{"compound": "Cs₂VH₄F₁₀", "space_group": "P2₁/c", "method": "r²SCAN+U", "electrons per atom (filled shells, F 2p)": 5.6, "band centre from the valence band top (filled shells, F 2p) [eV]": -3.88}
{"compound": "Pt4Au", "space_group": "Immm", "method": "r2SCAN", "electrons per atom (filled shells, Pt 5d)": 9.0, "band centre from the Fermi level (filled shells, Pt 5d) [eV]": -3.15, "electrons per atom (filled shells, Au 5d)": 9.7, "band centre from the Fermi level (filled shells, Au 5d) [eV]": -4.37}
{"compound": "La₄AgAuN", "space_group": "Cmcm", "method": "r2SCAN", "electrons per atom (filled shells, Au 5d)": 9.5, "band centre from the Fermi level (filled shells, Au 5d) [eV]": -4.77, "electrons per atom (filled shells, N 2p)": 3.9, "band centre from the Fermi level (filled shells, N 2p) [eV]": -2.96}
{"compound": "Hf₂(AsO₄)₂(SO₄)", "space_group": "Cc", "method": "r2SCAN", "electrons per atom (filled shells, Hf 5d)": 1.7, "band centre from the valence band top (filled shells, Hf 5d) [eV]": -3.51, "electrons per atom (filled shells, As 4s)": 0.5, "band centre from the valence band top (filled shells, As 4s) [eV]": -8.26, "electrons per atom (filled shells, As 4p)": 1.1, "band centre from the valence band top (filled shells, As 4p) [eV]": -4.54}
{"compound": "Y₂RuSn₂", "space_group": "Ibam", "method": "r2SCAN", "electrons per atom (filled shells, Sn 5p)": 2.8, "band centre from the Fermi level (filled shells, Sn 5p) [eV]": -2.46}
{"compound": "TiTaMnRu", "space_group": "P4mm", "method": "r2SCAN", "electrons per atom (filled shells, Ti 3d)": 2.8, "band centre from the Fermi level (filled shells, Ti 3d) [eV]": -2.37, "electrons per atom (filled shells, Ta 5d)": 3.9, "band centre from the Fermi level (filled shells, Ta 5d) [eV]": -3.18, "electrons per atom (filled shells, Mn 3d)": 6.0, "band centre from the Fermi level (filled shells, Mn 3d) [eV]": -1.83}
{"compound": "Ba₂Ag₅Sn₃", "space_group": "Ibam", "method": "r2SCAN", "electrons per atom (filled shells, Sn 5p)": 3.5, "band centre from the Fermi level (filled shells, Sn 5p) [eV]": -2.10}
{"compound": "C₂H₃O₃PPb", "space_group": "R3̄", "method": "r²SCAN+rVV10", "electrons per atom (filled shells, Pb 6s)": 1.9, "band centre from the valence band top (filled shells, Pb 6s) [eV]": -4.64, "electrons per atom (filled shells, Pb 6p)": 0.9, "band centre from the valence band top (filled shells, Pb 6p) [eV]": -3.11, "electrons per atom (filled shells, H 1s)": 0.7, "band centre from the valence band top (filled shells, H 1s) [eV]": -5.57}